Computed values

## YTiN2 (P1)
DFT-r2SCAN results
magnetic moment: 0.00 μ_B/atom

## orthorhombic yttrium titanium nitride YTiN (Pmmn, orthorhombic)
DFT-r2SCAN results
magnetic moment: 0.00 μ_B/atom

## tetragonal barium molybdenum oxide Ba3Mo2O7 (I4/mmm, tetragonal)
r²SCAN+U results
magnetic moment: 0.00 μ_B/atom

## monoclinic nickel gallium arsenide Ni3GaAs3 (P2_1/m, monoclinic)
r²SCAN+rVV10 results
magnetic moment: 0.00 μ_B/atom

## triclinic strontium molybdenum oxide SrMo2O5 (P-1, triclinic)
DFT-r2SCAN results
magnetic moment: 0.00 μ_B/atom

## monoclinic CuTi2P3O12 (Cc, monoclinic)
r²SCAN+U results
magnetic moment: 0.00 μ_B/atom

## orthorhombic HfTeSe4 (Cmc2_1, orthorhombic)
r²SCAN+rVV10 results
magnetic moment: 0.00 μ_B/atom

## K4Cr4Te7Se (R3m)
DFT-HSE06 results
magnetic moment: 0.75 μ_B/atom